crystal & symmetry & case & functional & remark & result \\
\hline
NiCuTi$_4$ & P4/mmm, no. 123 & external pressure of 8 GPa & rVV10 & - & average DOS within approximately ±0.2 eV of the Fermi level 0.598 states/eV per atom \\
Zr$_3$MgN & Pm$\bar{3}$m, no. 221 & - & AM05 & - & average DOS within approximately ±0.2 eV of the Fermi level 0.476 states/eV per atom \\
TiNb2Mn3 & P4/mmm & - & vdW-DF & doubtful: the average over energy may be far from the value at the Fermi level itself, and can even change the other way & average DOS within approximately ±0.2 eV of the Fermi level 0.729 states/eV per atom \\
CaAu4P2 & R-3m & - & MS2 & - & average DOS within approximately ±0.2 eV of the Fermi level 0.179 states/eV per atom \\
NbZrGe$_2$ & P$\bar{6}$m2, no. 187 & external pressure of 5 GPa & v2-sregTM & - & average DOS within approximately ±0.2 eV of the Fermi level 0.517 states/eV per atom; avg. Fermi velocity v$_F$ 5.214 10⁵ m/s \\
Zn$_4$PbSe$_2$Te$_3$ & C2/m, no. 12 & external pressure of 1.5 GPa & DFT-PBEsol & - & average DOS within approximately ±0.2 eV of the Fermi level 0.188 states/eV per atom \\
Ru$_8$Ir & I4/mmm, no. 139 & in the IrCu$_8$ lattice & DFT-PBEsol & - & average DOS within approximately ±0.2 eV of the Fermi level 0.840 states/eV per atom \\
GaPdIrFe & F$\bar{4}$3m, no. 216 & - & r²SCAN+rVV10 & - & average DOS within approximately ±0.2 eV of the Fermi level 0.715 states/eV per atom; avg. Fermi velocity v$_F$ 3.263 10⁵ m/s; spin polarisation near the Fermi level -54.37 %; largest on-site spin moment 3.358 μ_B \\
CuCo$_4$Ru$_2$ & R3m, no. 160 & - & optPBE-vdW & - & average DOS within approximately ±0.2 eV of the Fermi level 1.336 states/eV per atom; spin polarisation near the Fermi level -23.21 %; largest on-site spin moment 1.584 μ_B \\
V$_2$NbSb & Ama2, no. 40 & - & DFT-r2SCAN & - & average DOS within approximately ±0.2 eV of the Fermi level 0.538 states/eV per atom; Voigt–Reuss–Hill shear modulus 82.86 GPa; Hill Young's modulus E$_H$ 215.6 GPa; polycrystalline Poisson's ratio ν (Hill average) 0.301; polycrystalline P-wave velocity 5.969 km s⁻¹; S-wave velocity of the polycrystalline material 3.184 km s⁻¹ \\
Ni$_5$Co & P4/mmm, no. 123 & +1% (001) biaxial strain & AM05 & - & average DOS within approximately ±0.2 eV of the Fermi level 1.435 states/eV per atom; spin polarisation near the Fermi level -76.42 %; largest on-site spin moment 1.633 μ_B \\
rock-salt TaC & Fm-3m & -1.2% biaxial strain in the (111) plane & DFT-r2SCAN & - & average DOS within approximately ±0.2 eV of the Fermi level 0.290 states/eV per atom; avg. Fermi velocity v$_F$ 10.25 10⁵ m/s; strain energy 6.890 meV per atom; avg. in-plane stress (+ = tension) -8.447 GPa \\
AlLiF6 & R-3 & on the lattice of AlAgF6 & DFT-PBEsol & doubtful: a missing or small moment may come from starting with too little spin, or none & average DOS within approximately ±0.2 eV of the Fermi level 1.195 states/eV per atom \\
CoFeSc$_4$ & P4/mmm, no. 123 & - & DFT-PBEsol & - & average DOS within approximately ±0.2 eV of the Fermi level 0.697 states/eV per atom; spin polarisation near the Fermi level 6.48 %; largest on-site spin moment 0.664 μ_B \\
Pd$_6$FeMg & P4/mmm, no. 123 & +1% (001) biaxial strain & MVS & - & average DOS within approximately ±0.2 eV of the Fermi level 0.790 states/eV per atom; spin polarisation near the Fermi level -31.02 %; largest on-site spin moment 3.482 μ_B \\
ZnIrBa$_2$Se$_6$ & Fm$\bar{3}$m, no. 225 & - & PBEsol+SOC & - & average DOS within approximately ±0.2 eV of the Fermi level 0.937 states/eV per atom \\
Zr3Mo3Ge2Si & P-62m & on the lattice of Zr3Ru3Ge2Si & DFT-r2SCAN & - & average DOS within approximately ±0.2 eV of the Fermi level 0.992 states/eV per atom \\
TiMo3W2PtIr & Pm & - & DFT-HSE06 & - & average DOS within approximately ±0.2 eV of the Fermi level 0.698 states/eV per atom \\
GaCsCl$_3$ & Pm$\bar{3}$m, no. 221 & initialized in Pm-3m symmetry & DFT-PBEsol & - & average DOS within approximately ±0.2 eV of the Fermi level 0.173 states/eV per atom; Voigt–Reuss–Hill shear modulus 16.87 GPa; Hill Young's modulus E$_H$ 43.80 GPa; elastic stiffness c11 59.02 GPa; elastic stiffness c12 24.72 GPa; elastic stiffness c44 16.68 GPa \\
Zn$_2$Ni$_2$NbTi & P$\bar{3}$m1, no. 164 & +1.5% (0001) biaxial strain & DFT-r2SCAN & - & average DOS within approximately ±0.2 eV of the Fermi level 0.479 states/eV per atom; strain energy 6.179 meV per atom; avg. in-plane stress (+ = tension) 5.176 GPa \\
InCu$_4$Co & F$\bar{4}$3m, no. 216 & +0.8% (001) biaxial strain & mBEEF & doubtful: the cells may be in different spin or electronic states, so their differences needn't come from the stated change & average DOS within approximately ±0.2 eV of the Fermi level 1.026 states/eV per atom; spin polarisation near the Fermi level -62.78 %; largest on-site spin moment 1.831 μ_B \\
NiZr$_3$Ge$_2$Si$_2$ & Pmm2, no. 25 & external pressure of 5 GPa & DFT-r2SCAN & - & average DOS within approximately ±0.2 eV of the Fermi level 0.344 states/eV per atom \\
1T-TaTe$_2$ & P$\bar{3}$m1, no. 164 & - & r²SCAN+rVV10 & - & average DOS within approximately ±0.2 eV of the Fermi level 0.583 states/eV per atom; avg. Fermi velocity v$_F$ 5.116 10⁵ m/s; Voigt–Reuss–Hill shear modulus 23.67 GPa; Hill Young's modulus E$_H$ 57.76 GPa; elastic stiffness c11 107.6 GPa; elastic stiffness c12 20.38 GPa \\
CuSrSe$_2$ & Cmcm, no. 63 & -2.4% (001) biaxial strain & DFT-HSE06 & - & average DOS within approximately ±0.2 eV of the Fermi level 0.090 states/eV per atom \\